Computed values

| Compound | Space group | Case | Functional | Density of states within about 0.4 eV of the Fermi level [states/eV per atom] |
|---|---|---|---|---|
| NiZnAs | F-43m | Pd substituting for Ni, 1 in 8 | HISS | 0.308 |